PtPd5Si3 (Amm2, no. 38); PET-OMat-S (machine-learned potential); atomic volume: 14.5 Å^3/atom
fcc Ir (Fm-3m); DFT-PBEsol; bulk modulus B0: 389 GPa [experimental value: bulk modulus 357 GPa]
Cu2CaSnSe4 (I-42m, no. 121); PET-OMAD-S+D3(BJ) (machine-learned potential) (remark: doubtful: it relaxed to a cell whose proportions differ from the given one's by over 8%); atomic volume: 24.0 Å^3/atom
Ru5Pt3 (P-6m2, no. 187), -2% (0001) biaxial strain; DFT-PBEsol; atomic volume: 13.6 Å^3/atom
MnZnOTe (P3m1, no. 156), +2% (0001) biaxial strain; CHGNet 0.3.0 (machine-learned potential); atomic volume: 21.0 Å^3/atom
ordered Si0.5Ge0.5 (P2_1/m, no. 11), +1.2% (001) biaxial strain; GFN1-xTB (tight binding); lowest zone-centre optic mode frequency (negative when imaginary): 69.89 cm^-1
WSSe, 2D form, both in-plane lattice constants changed by +1.5%; DFT-HSE06; theoretical band gap: 2.10 eV
AgP2 (P2_1/c, no. 14); rSCAN (remark: doubtful: it includes the strain energy of another functional's geometry); E_f: -0.04 eV atom⁻¹ [experimental value: formation enthalpy -46.05 kJ/mol]
W2SSe2Te (P3m1), P3m1 order with 5% unlike pairs; rev-vdW-DF2; E_f: -0.48 eV atom⁻¹
Ti2NbVO8 (C2/m, no. 12), at 1.5 GPa; DFT-PBE; atomic volume: 10.8 Å^3/atom
ordered AlP0.75As0.25 (Pm, no. 6); PET-MAD-S 1.6+D3(BJ) (machine-learned potential); bulk modulus B0: 81 GPa
RbLaTiO4 (I4mm, no. 107); DFT-HSE06; theoretical band gap: 4.13 eV
ordered W0.5Mo0.5 (R-3m, no. 166); DFT-r2SCAN; mass per unit volume: 14.29 g/cm³; average nearest-neighbor distance: 2.716 Å; unit cell dimension a: 2.994 Å; c-axis length: 12.56 Å; closest interatomic contact involving tungsten: 2.716 Å
Mn2Te3 (R-3c, no. 167), +0.8% (0001) biaxial strain; DFT (LDA); net magnetic moment μ: 0.00 μB per atom
ordered PbSe0.2Te0.8 (I4/mmm, no. 139); DFT-PBE; unit cell dimension a: 4.603 Å; c-axis length: 32.48 Å; mass per unit volume: 7.843 g/cm³; average nearest-neighbor distance: 3.206 Å; shortest Pb–neighbor distance in the first coordination shell: 3.108 Å; distance from lead to the furthest atom in its first coordination sphere: 3.336 Å
WTiC2 (R-3m); DFT-PBE; atomic volume: 10.3 Å^3/atom